DFT results

Calculations on monoclinic SiTeS [C2/m] with DFT-HSE06 yield a theoretical smallest direct gap of 2.32 eV and a theoretical E_g (with SOC) of 1.89 eV.